We ran LAK on r2SCAN geometries on an O atom (bonded to 2 In and 2 Zn; 3.63 Å from the defect) at an O vacancy (charge +2; the missing O was bonded to 1 In and 3 Zn; nearest metals Zn at 1.9 Å, Zn at 2.1 Å, In at 2.6 Å, Zn at 2.9 Å and Ga at 3.3 Å) in a-InGaZnO4 cooled at a rate of 270 × 10¹² K/s (remark: such values missed their lab check; a learned potential made the glass; includes a lasting rearrangement of the glass) and found that its C_Q (e²qQ/h) of ¹⁷O is 4.44 MHz.